- Ta2MnFe in P4/mmm: r²SCAN lattice parameter a 3.056 angstrom, length of lattice vector c 6.083 angstrom, crystallographic density Dx 13.81 g/cm³, mean nearest-neighbour distance 2.640 angstrom, minimum atomic pair distance r_min 2.638 angstrom
- monoclinic HgPtCl₆ in C2/m, atomically thin sheet, 1-layer-thick film: HSE06+D3 mean nearest-neighbour distance 2.351 angstrom, out-of-plane distance between the outermost atoms 3.255 angstrom, lattice parameter a 7.360 angstrom, cell length b 10.41 angstrom